DFT results

When Fe on the W site (FeW) (next to 6 S) in WSSe (space group P-6m2) (substitution level 1/8) is calculated with PET-OMat-S+D3(BJ) (machine-learned potential), the energy of substitution is 2.36 eV. When In on the Sn site (InSn) in D019 Ti3Sn (substitution level 1/6) is calculated with hybrid DFT (HSE06), the energy of substitution is 0.59 eV. When P on the Te site (PTe) (4-fold site) in Sc3Te4 (space group P-1) (substitution level 1/20) is calculated with DFT-PBEsol, the energy of substitution is 0.40 eV. When Cu substituting for Zn in AgZnBi (space group C2/m) (1 in 8) is calculated with r2SCAN+SOC (remark: doubtful: it includes the strain energy of another functional's geometry), the energy of substitution is 0.15 eV. When Br on the S site (BrS) in MgCd2HgS4 (space group I-42m) (substitution level 1/16) is calculated with r2SCAN+D3(BJ)-ATM (remark: doubtful: it includes the strain energy of another functional's geometry), the energy of substitution is 0.76 eV. We ran DFT-PBEsol on Cd on the Al site (CdAl) in La4AlSn3 (space group Pmm2) (substitution level 1/4) and found that its energy of substitution is 0.27 eV. When Sn substituting for Al in SrGa2Al (space group Pnma) (1 in 8) is calculated with rev-vdW-DF2 (remark: doubtful: it includes the strain energy of another functional's geometry), the energy of substitution is 0.16 eV. We ran DFT (LDA) on Ag on the Sb site (AgSb) in SnSb2Te4 (space group R-3m) (substitution level 1/8) (remark: doubtful: it includes the strain energy of another functional's geometry) and found that its energy of substitution is 0.53 eV. We ran r2SCAN+D4 on Te on the Sb site (TeSb) (next to 4 Ga) in ordered Ga0.75Al0.25Sb (space group Amm2) (substitution level 1/16) (remark: doubtful: it includes the strain energy of another functional's geometry) and found that its energy of substitution is 0.51 eV. When P on the S site (PS) (site 1 of 3) in ordered ZnS0.5Se0.5 (space group Cm) (substitution level 1/9) is calculated with DFT (r2SCAN), the energy of substitution is 2.48 eV. We ran rVV10 on I on the Te site (ITe) (site 1 of 3) in ZrTe3 (space group P21/m) (substitution level 1/24) and found that its energy of substitution is -0.51 eV. We ran hybrid DFT (HSE06) on Pd on the Au site (PdAu) in CaY2Au2CuIn3 (space group Cm) (substitution level 1/6) and found that its energy of substitution is -0.31 eV. When Pd on the Ge site (PdGe) in stannite Cu2CdGeSe4 (substitution level 1/5) is calculated with DFT-PBEsol, the energy of substitution is 1.14 eV. We ran DFT-PBEsol on Ta on the Ca site (TaCa) (12-fold site) in Ca3Zn2Ga9 (space group C2/m) (substitution level 1/6) and found that its energy of substitution is 2.96 eV. When Bi substituting for Hf in HfTe5 (space group Cmcm) (1 in 6) is calculated with hybrid DFT (HSE06) (remark: doubtful: it includes the strain energy of another functional's geometry), the energy of substitution is 3.71 eV. When Hf substituting for Bi (site 2 of 2) in Bi2O2ClBr (space group P4mm) (1 in 8) is calculated with rev-vdW-DF2, the energy of substitution is -3.29 eV. When Sn on the Ga site (SnGa) (next to 1 As, 2 P and 1 Sb) in Ga3PAsSb (space group Pmn21) (substitution level 1/12) is calculated with DFT-PBEsol (remark: doubtful), the energy of substitution is 1.06 eV. When Zn on the Al site (ZnAl) (5-fold site) in La2Ag2Al3 (space group C2/m) (substitution level 1/12) is calculated with MACE-MPA-0 (machine-learned potential), the energy of substitution is 0.14 eV. When Rh substituting for Lu in LuTaO4 (space group P2/c) (1 in 4) is calculated with DFT (LDA) (remark: doubtful: it includes the strain energy of another functional's geometry), the energy of substitution is 8.29 eV. When Ru substituting for Pd in delafossite PdCoO2 (space group R-3m) (1 in 7) is calculated with DFT-PBEsol (remark: doubtful), the energy of substitution is 1.03 eV. We ran DFT (r2SCAN) on Cr on the Cd site (CrCd) in CdIn2O4 (space group I41/amd) (substitution level 1/4) (remark: doubtful: the run may have ended in a false, metastable or unconverged electronic or spin state) and found that its energy of substitution is 0.08 eV. When Bi on the Cd site (BiCd) in ordered Cd0.2Zn0.8O (space group I-4m2) (substitution level 1/5) is calculated with r2SCAN+rVV10, the energy of substitution is 1.43 eV. When O on the N site (ON) (next to 1 C) in MnC4N6 (space group P42/mnm) (substitution level 1/24) is calculated with DFT (r2SCAN) (remark: not the ground state; doubtful: the cell isn't fully relaxed), the energy of substitution is -1.01 eV. We ran DFT-PBEsol on Ni on the Ir site (NiIr) (site 2 of 2) in TiCrIr6 (space group P-6m2) (substitution level 1/18) and found that its energy of substitution is 0.39 eV.